{"compound": "orthorhombic Y3ScAg6 intermetallic", "space_group": "Amm2, no. 38", "method": "r2SCAN", "average bond length from Y to its 14 closest atoms [Å]": 3.273}